Calculated properties

* amorphous In-Ga-Zn oxide (In:Ga:Zn = 3:2:1), O atom (neighbours Ga at 1.83 Å (which has 4 O), In at 2.06 Å (5 O), In at 2.25 Å (6 O); H at 2.07 Å; 2.07 Å from the defect) at an O vacancy holding one H (charge -1; as H on metal; the missing O was bonded to 2 In and 2 Ga; nearest metals Ga at 1.6 Å, Ga at 1.7 Å, In at 2.5 Å, In at 2.9 Å and In at 3.5 Å): r2SCAN meta-GGA (remark: not checked against measurements; a learned potential made the glass; metals trap two of the electrons, and in HSE06 such forms are almost never as stable as charge +1; includes a lasting rearrangement of the glass; without the cell's charged background, about 0.2 eV higher per unit of positive charge; with the core hole its sign may differ) O 1s XPS binding energy shift (initial-state approximation) referenced to the mean of all O sites in the defect-free film 0.08 eV, O 1s binding energy shift in the initial-state approximation, relative to the same atom without the defect 0.62 eV